Simulation summary

DFT (PBEsol) gives a Cl_{O} center in tetragonal Bi2O2Sr5 (P4/mmm) (substituted fraction x = 1/8) a substitution energy of 1.9 eV.
DFT (r2SCAN) predicts that a C_{N} center (next to 3 Mo and 3 W) in hexagonal CrMo2N4W (P-6m2) (substituted fraction x = 1/16) has a substitution energy of 0.4 eV.
DFT (r2SCAN) gives a Ga_{In} center (site 2 of 2) in trigonal Br3InK (P-3) (substituted fraction x = 1/8) a substitution energy of 0.2 eV.
HSE06+D3(BJ) gives a Bi_{Sn} center (site 2 of 4) in monoclinic ordered SnS1.5Te0.5 (Pm) (substituted fraction x = 1/8) a substitution energy of 1.1 eV.
DFT (LDA) predicts that a Te_{Sb} center (site 4 of 4) in rhombohedral ordered In0.75Al0.25Sb (R3m) (substituted fraction x = 1/16) (remark: doubtful: it includes the strain energy of another functional's geometry) has a substitution energy of 0.1 eV.
MACE-MPA-0 (machine-learned potential) predicts that a S_{Te} center in monoclinic Pt2Se5TaTe (Cm) (substituted fraction x = 1/6) (remark: doubtful: it includes the strain energy of another functional's geometry) has a substitution energy of -0.4 eV.
DFT (PBEsol) gives an Ag_{Cu} center in trigonal Al3CuNiPt (P3m1) (substituted fraction x = 1/6) a substitution energy of 0.6 eV.
DFT (LDA) predicts that a Si_{As} center (site 2 of 4) in rhombohedral Al3As6Ga2In (R3) (substituted fraction x = 1/24) has a substitution energy of 1.9 eV.
hybrid DFT (HSE06) predicts that a Sb_{Si} center (site 2 of 4) in monoclinic Ni3Si8Ti (C2/m) (substituted fraction x = 1/24) has a substitution energy of 1.9 eV.
DFT (r2SCAN) gives a Fe_{Ni} center in tetragonal Ir2NiZr (P4/mmm) (substituted fraction x = 1/8) (remark: doubtful) a substitution energy of 0.2 eV.
r2SCAN+SOC predicts that a Sn_{As} center in tetragonal AsNi5Zr (P4/mmm) (substituted fraction x = 1/4) has a substitution energy of 1.2 eV.
DFT (r2SCAN) predicts that an O_{C} center in rhombohedral CSnY3 (R-3m) (substituted fraction x = 1/7) has a substitution energy of -4.0 eV.
TM gives a S_{P} center (3-fold site) in trigonal NiPW (P31m) (substituted fraction x = 1/9) (remark: doubtful: it includes the strain energy of another functional's geometry) a substitution energy of 1.8 eV.
r2SCAN+SOC predicts that a Li_{Ga} center in tetragonal ordered Mg7In0.5Ga0.5 (P4/mmm) (substituted fraction x = 1/4) (remark: doubtful: it includes the strain energy of another functional's geometry) has a substitution energy of 0.4 eV.
DFT (r2SCAN) gives a Cr_{Fe} center (12-fold site) in hexagonal Fe2Ge (P-62m) (substituted fraction x = 1/18) (remark: doubtful: the cells may differ in a second way, such as a distortion that only some of them made, so their differences needn't come from the stated change) a substitution energy of 0.3 eV.
hybrid DFT (HSE06) gives an In_{Ga} center in rhombohedral Al2GaN5Sc2 (R-3m) (substituted fraction x = 1/4) a substitution energy of 1.5 eV.